Computed values

SiH₃I* → SiH₃* + I* on the Si-terminated Mo₅Si₃(110) surface | r2SCAN+rVV10//rev-vdW-DF2 (remark: the same calculation in rev-vdW-DF2 missed its lab check; it probably has a faster way to split; only an estimate, as no saddle converged) | activation energy (E_a) relative to the adsorbed reactant state: 0.38 eV | transition-state energy relative to the gas-phase reactant: -1.15 eV
hydroxylated α-cristobalite SiO₂(101) (single silanols, 4.9 OH/nm²), C atom (in C3H8O3V; bonded to H, O and 2 C) of the adsorbed product of the step O-VO(OiPr)2* + H2O → O-VO(OH)(OiPr)* + iPrOH (earlier: VO(OiPr)3 binds at O-H and loses OiPr as iPrOH), surface concentration Γ = 0.61 nm⁻² | HSE06 ΔSCF on r2SCAN+rVV10 geometries (remark: not checked against measurements; the product may have lower forms) | core-level C 1s binding-energy shift (relative to C bonded to H, O and 2 C in gaseous VO(OiPr)3): 0.22 eV
a-ZrSiO₄, reaction Zr-O + NH3 → Zr-NH2 + H-O of one molecule with one Zr-O bond, attack on Zr bonded to 6 O, cleaving one typical 1.99 Å bond to O that links 3 Zr, at 107° and 119° to that bond | transition-state theory on r2SCAN+rVV10 (remark: not checked against measurements; a learned potential made the glass; other bonds change too; the attacked bond doesn't fully break; no tunnelling or back reaction) | log10 prefactor (s⁻¹, incl. ZPE term, 25 °C): 14.8 | log10 prefactor (s⁻¹, incl. ZPE term, 400 °C): 13.6 | log10 prefactor (s⁻¹, incl. ZPE term, 900 °C): 13.3
clean Si(001)-2×1, reaction H2O(g) → OH* + H* (dissociative adsorption) at facing atoms of two dimer rows (bare Si and bare Si), 2.36 nm² cell | r2SCAN+rVV10 | outward dipole change Δμ per cell (TS − initial surface): 0.26 e Å | net Hirshfeld charge on the reacting O centre at the saddle point: -0.19 e | net Hirshfeld charge on the reacting H centre at the saddle point: 0.05 e
a-InGaZnO (In:Ga:Zn = 2:3:1), O atom (bonded to 1 In and 2 Ga; 3.59 Å from the defect) at an O vacancy (charge +2; the missing O was bonded to 2 In, 1 Ga and 1 Zn; nearest metals In at 2.3 Å, Zn at 2.3 Å, In at 2.9 Å, Ga at 2.9 Å and Ga at 3.4 Å) | HSE06 on r2SCAN geometries (remark: such values missed their lab check; a learned potential made the glass) | electric quadrupole coupling constant C_Q of the O-17 nucleus: 6.26 MHz
bixbyite In₂O₃ in Ia3̄, arsenic-for-oxygen substitution, charge +2, spin 1/2, about C1 symmetry, nucleus: O with 4 In at 2.14 to 2.24 Å, 3.56 Å from the atom with the most spin | HSE06 (remark: this charge is never the stable one) | ¹⁷O hyperfine coupling (A_xx + A_yy + A_zz)/3: -12.2 MHz | uniaxial hyperfine constant b of the oxygen-17 nucleus (A∥ = a + 2b): -5.54 MHz | ¹⁷O C_Q: 1.63 MHz | asymmetry parameter η: 0.47 | ∫(ρ↑ − ρ↓) dV over the atom's Voronoi cell: 0.037 electrons | spin-up minus spin-down s occupation in the atom's PAW sphere: 0.002 electrons
baddeleyite (ZrO₂), manganese-for-zirconium substitution, charge +2, spin 1/2, about C1 symmetry, nucleus: O with 3 Zr at 2.16 to 2.23 Å, 2.96 Å from the atom with the most spin | r2SCAN on HSE06 geometries (remark: the ground state is unsure; may be spin-contaminated) | ¹⁷O C_Q: -11.2 MHz | ∫(ρ↑ − ρ↓) dV over the atom's Voronoi cell: -0.702 electrons
RhCl₂ on the Al/Rh-terminated (110) surface of RhAl at an initial AlCl coverage of 5.9 nm⁻², slab area 1.01 × 10⁻¹⁴ cm² per cell | rev-vdW-DF2 (remark: the layer rearranges into a higher form than its reference, and a lower one may exist; an adsorbed state may be short-lived) | minimum bond length from adsorbed-species rhodium to surface aluminum: 2.35 Å | shortest rhodium-rhodium bond from adsorbate to surface: 2.80 Å | minimum bond length from adsorbed-species chlorine to surface rhodium: 2.69 Å | intra-adsorbate Rh–Cl bond length: 2.32 Å
non-polar orthorhombic (Pbcn) Hf0.5Zr0.5O2 with Y on 3.12% of the cation sites and F on 1.56% of the anion sites, stress-free, one quasi-random Zr16Hf15YO63F cell | r2SCAN (remark: not checked against measurements) | shortest axis of the pseudocubic unit cell: 4.962 Å | pseudocubic lattice parameter b_pc, with a_pc ≤ b_pc ≤ c_pc: 5.236 Å | longest pseudocubic axis: 5.731 Å
α-GaN, arsenic-for-nitrogen substitution complexed with a phosphorus-for-nitrogen substitution, lowest-energy configuration for each charge state | HSE06 (remark: not checked against measurements) | (2+/1+) CTL above the VBM: 1.00 eV | d(E_T − E_V)/dp, +2/+1 level: 6 meV/GPa | ∂(E_CBM − ε(+2/+1))/∂P: 32 meV/GPa
amorphous InGaO_x (In/Ga = 1/2), Ga atom (bonded to 4 O; 3.40 Å from the defect) at an O vacancy holding two H (charge 0; as two H on metals; the missing O was bonded to 2 In and 1 Ga; nearest metals Ga at 1.9 Å, Ga at 2.7 Å, In at 2.9 Å, Ga at 3.2 Å and In at 3.3 Å) | r2SCAN (remark: such values missed their lab check; a learned potential made the glass) | ⁷¹Ga C_Q: 24.9 MHz | electric field gradient asymmetry parameter: 0.86
gas-phase ligand exchange between BH(CH₃)₂ and SiH₄ to form BH₂CH₃ and SiH₃CH₃ | r2SCAN-D4//ωB97X-D3(BJ) (remark: not checked against measurements) | reaction enthalpy ΔH_r (298 K): 16.6 kJ/mol
reaction NiCp(NO)(g) + 5 HCOOH(g) → Ni(s) + 10 CO(g) + 15/2 H2(g) + NO(g) | ωB97M-V with measured sublimation enthalpies (remark: this method missed its lab check) | reaction enthalpy at 298 K: 6.71 eV
a-SrTiO₃, reaction Ti-O + NH3 → Ti-NH2 + H-O of one molecule with one Ti-O bond, reaction at the bond whose TS lies lowest of those examined | r2SCAN+rVV10 (remark: barely checked against measurements; a learned potential made the glass; probably about 0.2 eV too low, to judge by coupled cluster on molecules; the search is unsure in glasses with a metal; the attacked bond doesn't fully break) | activation energy relative to the molecule's lowest-energy state next to the bond: 0.17 eV
β-Ga₂O₃, vacancy on the gallium sublattice complexed with a hydrogen interstitial, 4-fold O-coordinated Ga site, mean distance 1.84 Å, total magnetic moment 1 μB for q = +1 and 2 μB for q = 0, metastable configuration for q = +1 | HISS (remark: may be a broken-symmetry spin state; one charge is never the lowest (negative U); the spin is unsure; the host also self-traps holes; such barriers missed their lab check, and real ones can be far lower) | hole capture barrier from Marcus theory (initial charge state 0): 0.00 eV
cobalt substituted for aluminum at the coincidence interface of IrAl(110) and oxygen-terminated alpha-quartz SiO₂(0001), solute coverage 1 atom per 1.27 nm², 10:6 coincidence cell, 0° rotation, SiO₂ strained 1.4% and -0.6% | RPBE (remark: the same calculation in r2SCAN missed its lab check; an idealized interface, with no sites tried inside the SiO2; the partner has distorted; the conductor would break within itself first; the fracture surfaces are metastable; the bare oxygen-rich face may have a lower form) | change in ideal work of separation per segregant atom, Rice-Wang thermodynamic model, segregant on the IrAl fracture surface (negative if embrittling): -0.54 eV